LaY2Mg3Ir2Pt (space group Amm2), 193Ir Mössbauer spectrum by DFT (r2SCAN) -> Ir Mössbauer ΔE_Q 3.00 mm/s, V_zz(Ir) 17.2 ×10²¹ V/m², asymmetry parameter η of the Ir EFG tensor 0.92
hexagonal ScAuZn₄ (space group P6/mmm), 197Au Mössbauer effect by DFT (r2SCAN) -> Au Mössbauer ΔE_Q -1.49 mm/s, V_zz(Au) -14.1 ×10²¹ V/m², asymmetry parameter η of the Au EFG tensor 0.00
tetragonal SrRhAuGa₂ (space group P4/nmm), 197Au Mössbauer effect by DFT (r2SCAN) -> Au Mössbauer ΔE_Q -0.61 mm/s, V_zz(Au) -5.74 ×10²¹ V/m², asymmetry parameter η of the Au EFG tensor 0.00
monoclinic MgAuF₆ (space group C2/c), 197Au Mössbauer effect by DFT (r2SCAN) -> Au Mössbauer ΔE_Q -3.14 mm/s, V_zz(Au) -29.6 ×10²¹ V/m², asymmetry parameter η of the Au EFG tensor 0.03
IrPSe (space group Pmn21), 193Ir Mössbauer spectrum by DFT (r2SCAN) -> Ir Mössbauer ΔE_Q 0.85 mm/s, V_zz(Ir) 5.36 ×10²¹ V/m², asymmetry parameter η of the Ir EFG tensor 0.42
tetragonal AuF (space group I4₁/amd), 197Au Mössbauer effect by DFT (r2SCAN) -> Au Mössbauer ΔE_Q -1.08 mm/s, V_zz(Au) -9.19 ×10²¹ V/m², asymmetry parameter η of the Au EFG tensor 0.84
YAuGeTe3 (space group Cmcm), 197Au Mössbauer spectrum by r²SCAN+rVV10 -> Au Mössbauer ΔE_Q -0.32 mm/s, V_zz(Au) -2.87 ×10²¹ V/m², asymmetry parameter η of the Au EFG tensor 0.63
monoclinic Cs₄AgAuI₂ (space group P2/m), 197Au Mössbauer effect by r²SCAN+rVV10 -> Au Mössbauer ΔE_Q 0.06 mm/s, V_zz(Au) 0.50 ×10²¹ V/m², asymmetry parameter η of the Au EFG tensor 0.95
SrCaAgAu (space group Amm2), 197Au Mössbauer spectrum by DFT (r2SCAN) -> Au Mössbauer ΔE_Q -1.45 mm/s, V_zz(Au) -13.6 ×10²¹ V/m², asymmetry parameter η of the Au EFG tensor 0.19
AuBi2 (space group P-3m1), 197Au Mössbauer spectrum by r²SCAN+rVV10 -> Au Mössbauer ΔE_Q 0.72 mm/s, V_zz(Au) 6.82 ×10²¹ V/m², asymmetry parameter η of the Au EFG tensor 0.00
La2Y3Ir2 (space group C2/m), 193Ir Mössbauer spectrum by DFT (r2SCAN) -> Ir Mössbauer ΔE_Q -4.02 mm/s, V_zz(Ir) -23.7 ×10²¹ V/m², asymmetry parameter η of the Ir EFG tensor 0.80
Ti2IrGa (space group Cmmm), 193Ir Mössbauer spectrum by DFT (r2SCAN) -> Ir Mössbauer ΔE_Q 1.50 mm/s, V_zz(Ir) 8.59 ×10²¹ V/m², asymmetry parameter η of the Ir EFG tensor 0.93
tetragonal LaAu₂As₂ (space group I4/mmm), 197Au Mössbauer effect by DFT (r2SCAN) -> Au Mössbauer ΔE_Q 0.49 mm/s, V_zz(Au) 4.59 ×10²¹ V/m², asymmetry parameter η of the Au EFG tensor 0.00
tetragonal Ti₄NiAu (space group P4/mmm), 197Au Mössbauer effect by DFT (r2SCAN) -> Au Mössbauer ΔE_Q -1.84 mm/s, V_zz(Au) -17.4 ×10²¹ V/m², asymmetry parameter η of the Au EFG tensor 0.00
SrCoIrAs2 (space group I-4m2), 193Ir Mössbauer spectrum by DFT (r2SCAN) -> Ir Mössbauer ΔE_Q 1.29 mm/s, V_zz(Ir) 8.34 ×10²¹ V/m², asymmetry parameter η of the Ir EFG tensor 0.05
SrZnIrO5 (space group C2/c), 193Ir Mössbauer spectrum by DFT (r2SCAN) -> Ir Mössbauer ΔE_Q 1.98 mm/s, V_zz(Ir) 12.7 ×10²¹ V/m², asymmetry parameter η of the Ir EFG tensor 0.28
tetragonal Sc₂RuAu (space group P4/mmm), 197Au Mössbauer effect by DFT (r2SCAN) -> Au Mössbauer ΔE_Q -1.27 mm/s, V_zz(Au) -12.0 ×10²¹ V/m², asymmetry parameter η of the Au EFG tensor 0.00
triclinic C₁₁H₉AuCl₃N (space group P1̄), 197Au Mössbauer effect by r²SCAN+rVV10 -> Au Mössbauer ΔE_Q 0.94 mm/s, V_zz(Au) 8.41 ×10²¹ V/m², asymmetry parameter η of the Au EFG tensor 0.55
orthorhombic PtCu₂Au₂ (space group Cmmm), 197Au Mössbauer effect by DFT (r2SCAN) -> Au Mössbauer ΔE_Q -0.49 mm/s, V_zz(Au) -4.28 ×10²¹ V/m², asymmetry parameter η of the Au EFG tensor 0.68
LaScZrIr2 (space group I-4m2), 193Ir Mössbauer spectrum by DFT (r2SCAN) -> Ir Mössbauer ΔE_Q -4.09 mm/s, V_zz(Ir) -26.5 ×10²¹ V/m², asymmetry parameter η of the Ir EFG tensor 0.01
orthorhombic VRh₂Ir (space group Ama2), 193Ir Mössbauer effect by DFT (r2SCAN) -> Ir Mössbauer ΔE_Q -1.41 mm/s, V_zz(Ir) -8.71 ×10²¹ V/m², asymmetry parameter η of the Ir EFG tensor 0.56
tetragonal Ca₂Rh₃IrGe₄ (space group P4̄m2), 193Ir Mössbauer effect by DFT (r2SCAN) -> Ir Mössbauer ΔE_Q 0.61 mm/s, V_zz(Ir) 3.98 ×10²¹ V/m², asymmetry parameter η of the Ir EFG tensor 0.00
orthorhombic NaAc₄AuO₈ (space group Cmmm), 197Au Mössbauer effect by DFT (r2SCAN) -> Au Mössbauer ΔE_Q 2.61 mm/s, V_zz(Au) 24.6 ×10²¹ V/m², asymmetry parameter η of the Au EFG tensor 0.01
rhombohedral LaAu₃Ga₇ (space group R3̄c), 197Au Mössbauer effect by DFT (r2SCAN) -> Au Mössbauer ΔE_Q -0.95 mm/s, V_zz(Au) -8.84 ×10²¹ V/m², asymmetry parameter η of the Au EFG tensor 0.24